According to PBEsol, tetragonal LiIn2BiS2 (I-4m2) has a bulk modulus of 34 GPa.
At the LDA level, rhombohedral AlTe (R-3m) shows an energy relative to the R3m structure of 3.35 meV/atom.
At the r2SCAN level, Mg2Cd3SSe4 (Imm2) shows a formation energy of -1.05 eV/atom.
At the r2SCAN level, cubic Sc2ZnAg (Fm-3m) shows a density of states within about 0.2 eV of the Fermi level of 0.723 states/eV per atom, a mean Fermi velocity of 4.698 10⁵ m/s, a Drude plasma energy (mean over directions) of 5.172 eV and a resistivity times mean free path, ρλ (mean over directions) of 10.01 10⁻¹⁶ Ω m².